Computed values

SrGaSbO in P63mc by r2SCAN -> average Bader charge of Sr 1.56 e, average Bader charge of Ga 0.74 e, average Bader charge of Sb -0.88 e, average Bader charge of O -1.42 e
Nb5S2 in I4/mmm by r2SCAN+rVV10 -> average Bader charge of Nb 0.45 e, average Bader charge of S -1.13 e